Computed values

near-interface oxygen vacancy in a-HfO₂/a-In₂O₃, z = 6.5 Å into a-In₂O₃ (z = 0 at interface 1), bonding neighbors: 4 In
functional: TASK
remark: one site in one model; a metastable level in HSE06; the glass itself may hold the carrier; a charge may be bound only by the small cell; the same calculation in HSE06 missed its lab check
Et − Ev (+1/0), a-In₂O₃: 1.76 eV